compound  case  method  remark  ⁷³Ge Fermi contact hyperfine interaction [MHz]  ⁷³Ge dipolar hyperfine constant T (A∥ = a_iso + 2T) [MHz]
tetragonal GeO2  nickel-for-germanium substitution, charge -2, spin 1, about D2h symmetry, nucleus: Ge with 6 O at 1.80 to 1.93 Å, 3.43 Å from the atom with the most spin, mean of 4 alike  DD-PBE0 on HSE06 geometries  the isotropic part lacks core polarization  -1.97  -0.11